Simulation summary

Q: What does B3LYP-D4/C-PCM with no outer waters give for [Mg(C5H7O2)(OH)(H2O)3] dissolved in water (octahedral, singlet, ligand bound by 2 carbonyl O; ligand, in any protonation state: acetylacetonate)?
A: The bond length between Mg and the ligand's carbonyl O is 2.049 Å, the Mg–O(hydroxide) bond distance is 1.972 Å, the shortest magnesium–water bond length is 2.152 Å and the max. magnesium–water bond length r(Mg–Ow) is 2.171 Å.